Simulation summary

With PBEsol ΔSCF on r2SCAN geometries, we obtain for a complex of a substitutional titanium impurity at the silicon site and a substitutional nitrogen impurity at the carbon site in 4H-SiC (4H polytype, charge +1, on the C site with 4 Si at 1.88 to 1.90 Å and the Si site with 4 C at 1.88 to 1.89 Å, atom: N with 3 Si at 1.86 to 1.87 Å and 1 Ti at 2.03 Å, part of the defect) (remark: such values missed their lab check) a N 1s BE shift referenced to the nitrogen-on-carbon defect with charge +1 of -0.48 eV.
Calculations on an N atom (bonded to 2 C and Zr) of intact adsorbed ZrCp(NMe2)3 on clean Ge(100)-p(2×2) surface with asymmetric dimers (coverage 0.78 per nm²) with HSE06 ΔSCF on r2SCAN+rVV10 geometries (remark: not checked against measurements; less sure, as electrons probably drifted into a level that the hole pulls down) yield a N 1s core-level binding-energy shift relative to N bonded to 2 C and Zr in gaseous ZrCp(NMe2)3, averaged over 3 such atoms of 1.24 eV.
With r2SCAN ΔSCF, we obtain for a complex of a hydrogen interstitial defect and a substitutional cadmium impurity at the gallium site in α-GaN (charge 0, atom: N with 3 Ga at 1.90 to 1.91 Å and 1 Cd at 2.16 Å, 2.2 Å from the defect) (remark: such values missed their lab check) a N 1s binding energy shift with respect to the pristine bulk of -0.54 eV, an initial-state N 1s binding-energy shift with respect to the pristine crystal of -0.49 eV and a final-state contribution to the N 1s core-level shift relative to the perfect crystal of -0.05 eV.
Calculations on a complex of a substitutional germanium impurity at the aluminum site and a substitutional beryllium impurity at the aluminum site in wurtzite AlN (charge 0, atom: N with 1 Ge at 1.86 Å, 2 Al at 1.90 Å and 1 Be at 1.92 Å, 1.9 Å from the defect) with HSE06 ΔSCF on r2SCAN geometries (remark: such values missed their lab check) yield a N 1s binding energy shift with respect to the pristine bulk of 0.29 eV.
With HSE06 ΔSCF, we obtain for an N atom (bonded to 1 H at 1.02 Å and 2 Si at 1.75 to 1.81 Å; 2.7 Å from the defect's centre; 2.2 Å into the amorphous Si3N4 from the interface at the N face (000-1) of Al0.25Ga0.75N) at an N vacancy (charge 0; spin moment 1 μB; 3.7 Å into the amorphous Si3N4 from the interface at the N face (000-1) of Al0.25Ga0.75N) in a stack of Si3N4 on the polar faces of Al0.25Ga0.75N (remark: atoms' shifts narrowly missed their lab check; one small model of the interface; the mean of any spin-split line; the carrier is trapped on other atoms nearby) a N 1s CLS vs. the same atom with the defect absent of -0.05 eV.
With RPBE ΔSCF on r2SCAN+rVV10 geometries, we obtain for an N atom (bonded to 2 C and Zr; one of 2 alike) of intact adsorbed Zr(NEtMe)4 on pristine NiSi(010) in the Pnma setting with b as the smallest lattice parameter (coverage 0.44 per nm²) (remark: not checked against measurements; the thin slab distorts; the surface is metastable, as it has a lower form; partly dissociated, with a bond stretched by over 18%) a core-level N 1s binding-energy shift (relative to N bonded to 2 C and Zr in gaseous Zr(NEtMe)4, after adding the adsorbate-free surface's work function) of -0.08 eV.
With r2SCAN ΔSCF on HSE06 geometries, we obtain for an N atom (bonded to 3 Si at 1.75 to 1.77 Å; 2.2 Å from the defect's centre; 4.4 Å into the amorphous Si3N4 from the interface) at interstitial H (charge -1; 4.6 Å into the amorphous Si3N4 from the interface) in a stack of Si₃N₄ film on the Si(001) substrate (remark: atoms' shifts narrowly missed their lab check; one small model of the interface) a N 1s core-level shift with respect to the mean binding energy in the interior of a-Si₃N₄ without the defect of -0.29 eV.
Calculations on an N atom (bonded to 4 Ga at 1.95 to 1.97 Å; 3.2 Å from the defect's centre; 3.5 Å into the GaN from the interface) at an N vacancy (charge 0; spin moment 1 μB; 4.4 Å into the GaN from the interface) in a stack of SiO2 on GaN(1-100) with r2SCAN ΔSCF on HSE06 geometries (remark: atoms' shifts narrowly missed their lab check; one small model of the interface; the mean of any spin-split line) yield a N 1s CLS vs. the same atom with the defect absent of -0.19 eV.